{"compound": "Y2Sc4AlInN8", "space_group": "P-1", "method": "LDA", "V/N [Å3/atom]": 12}
{"compound": "Ga2Al2P3As(010)", "space_group": "Cm", "system": "5.9 Å slab", "method": "WC", "remark": "doubtful: it includes the strain energy of another functional's geometry", "surface energy γ [J/m^2]": 0.9}
{"compound": "β-Sn3N4", "space_group": "P63/m", "system": "(10-10) surface, 7.6 Å film", "method": "MACE-MPA-0+D3(BJ) (machine-learned potential)", "surface energy γ [J/m^2]": 1.3}
{"compound": "O3-LiMoO2(11-20)", "system": "4.1 Å slab", "method": "PBEsol", "mean NN distance [Å]": 2.002, "distance between the top and bottom atomic planes of the slab [Å]": 2.828, "minimum atomic pair distance r_min [Å]": 1.977}
{"compound": "HfZrSe2Te2", "space_group": "C2/m", "system": "sheet, 2-layer", "method": "rVV10", "work function φ [eV]": 5.0}
{"compound": "WMo2S6", "system": "neutral W-on-Mo antisite defect (WMo) in a sheet, 36-atom supercell", "method": "PBEsol", "separation of the outermost nuclei along the surface normal [Å]": 3.129, "average displacement of first-nearest-neighbor atoms away from the defect site [Å]": 0.002, "maximum host-atom displacement [Å]": 0.005}
{"compound": "InGaAlP3(010)", "space_group": "Imm2", "system": "7.9 Å slab", "method": "r2SCAN", "surface energy γ [J/m^2]": 0.9}
{"compound": "TiTaGeSi3(100)", "space_group": "C2", "system": "4.3 Å slab", "method": "PBE", "calculated VBM–CBM gap [eV]": 0.0}
{"compound": "In2Ga2SSe3", "space_group": "P3m1", "system": "Pb incorporated on the Ga sublattice (PbGa) (next to 1 In and 3 Se), at a (0001) biaxial strain of +1% (ordered structure's axes), site fraction 1/8", "method": "r2SCAN+rVV10", "remark": "doubtful: the moment doesn't fit the electron count, so bands are partly filled on this k-mesh", "net spin magnetisation per cell [μ_B]": 0.607, "maximum local spin moment [μ_B]": 0.061}
{"compound": "Fe3GaO6", "space_group": "R3", "system": "Ge incorporated on the Ga sublattice (GeGa), substituted fraction x = 1/4", "method": "PBE", "net spin magnetisation per cell [μ_B]": 19, "maximum local spin moment [μ_B]": 3.747}
{"compound": "In2Al2P3As", "space_group": "R3m", "system": "neutral Al vacancy defect (VAl) (next to 3 As and 1 P), 32-atom host supercell, chemical potentials taken from the elemental phases", "method": "SevenNet-l3i5 (machine-learned potential)", "E_f [eV]": 2.8}
{"compound": "ilmenite-type ZnSnO3(0001)", "system": "14.3 Å slab", "method": "PBE", "surface energy γ [J/m^2]": 0.3}